At the r²SCAN level, FrI4Na3 [Cmmm, no. 65] shows a me* of 0.32 m₀.

According to rMS-RPBEl, ordered Cs0.5Rb1.5Te [P-4m2, no. 115] has a me* of 0.36 m₀.

According to rVV10, Ge5SSe3Te [I4mm, no. 107] has a me* of 0.24 m₀.

According to HSE06, Cu4SSe3Sn2Te2 [P1, no. 1] has a me* of 0.10 m₀.

According to r²SCAN+rVV10, CrLu2O6 [I-42m, no. 121] has a me* of 1.50 m₀.

According to TASK, CaCu2GeS4 [I222] has a me* of 0.80 m₀.

According to mBEEF, Al3AsP2 [Imm2, no. 44] (remark: doubtful) has a me* of 0.34 m₀.

According to PBEsol, ordered Na0.8K0.2H [R-3m, no. 166] (remark: doubtful) has a me* of 0.53 m₀.

At the PBEsol level, BaCu2SiS3Se [P1] shows a me* of 0.46 m₀.

At the rMGGAC level, Cs2MgSiS4 [I-42m] shows a me* of 0.39 m₀.

At the MS1 level, CuSScSe [P3m1, no. 156] shows a me* of 0.92 m₀.

At the r²SCAN+D3(BJ) level, BiSbAlS4I [Cm] shows a me* of 0.44 m₀.

At the r²SCAN level, AgBa2Br6Li [R3, no. 146] shows a me* of 0.37 m₀.

At the r²SCAN+rVV10 level, H2HfSe [R-3m, no. 166] shows a me* of 0.49 m₀.

At the HISS level, AlGaSSeTe [P1, no. 1] shows a me* of 0.33 m₀.

According to PBEsol, CaMg5P4 [P-3m1, no. 164] has a me* of 0.41 m₀.